{"formula": "KSnSbTe3", "sg": "P21/m", "xc": "r²SCAN+rVV10", "n(K 3p) per atom summed over filled states": 6.0, "centre of gravity of the occupied K 3p states with respect to the top of the valence band [eV]": -14.78, "n(Sn 5s) per atom summed over filled states": 1.7, "centre of gravity of the occupied Sn 5s states with respect to the top of the valence band [eV]": -6.68, "n(Sn 5p) per atom summed over filled states": 2.3, "n(Sb 5s) per atom summed over filled states": 2.0}
{"formula": "BaCuCrSe3", "sg": "P21/m, no. 11", "xc": "r²SCAN", "B/G": 1.80, "longitudinal elastic wave velocity (vl) [km s⁻¹]": 3.95, "S-wave velocity VS [km s⁻¹]": 2.24, "average elastic wave velocity vm [km s⁻¹]": 2.49, "θ_Debye [K]": 259, "lower limit of lattice thermal conductivity [W/m-K]": 0.57}
{"formula": "Rb3Sr2PaS6", "sg": "C2/m, no. 12", "xc": "r²SCAN+rVV10", "m*h,a [m0]": 2.0, "hole effective mass along the b axis [m0]": 2.4, "hole effective mass perpendicular to the ab plane [m0]": 11}
{"formula": "Sr2MgSn", "sg": "Fm-3m, no. 225", "xc": "r²SCAN", "N(EF) [per eV per atom]": 0.28}
{"formula": "CeFe2Ge2", "sg": "I4/mmm, no. 139", "xc": "r²SCAN", "net magnetization [μB per atom]": 1.24}
{"formula": "calcium metavanadate", "sg": "P-31m, no. 162", "xc": "r²SCAN", "heat of formation [eV per atom]": -2.73, "measured": "CaV2O6 (C2/m): formation enthalpy -2335.5 kJ/mol (298 K)"}
{"formula": "Li2MgTiO4", "sg": "I-4m2", "xc": "r²SCAN shifted to the HSE06 gap", "direct optical absorption onset E_onset at 1 μm⁻¹ [eV]": 4.32, "computed onset energy in excess of the band gap Eg [eV]": 0.84, "direct optical absorption onset E_onset at 10 μm⁻¹ [eV]": 4.85, "direct absorption coefficient at 589 nm [per μm]": 0.00, "maximum theoretical PV efficiency for a 0.5-micrometer-thick absorber (direct absorption only) [%]": 0.1}
{"formula": "K3Na2NpO6", "sg": "C2/m", "xc": "HSE06", "computed electronic band gap [eV]": 3.30}